DFT results

HSE06 predicts that tetragonal CaBaTi2O6 (calcium barium titanium oxide) (space group P4mm) (cell parameters taken from CaPbTi2O6) has a calculated band-gap energy of 3.2 eV.